Calculated properties

With PBEsol, we obtain for Ag2HgSiOTeSe2 (Cm) an energy relative to the composition-weighted average of Ag₂HgSiOTe₃ and Ag₂HgSiOSe₃ in their Cm forms of 5.767 meV atom⁻¹.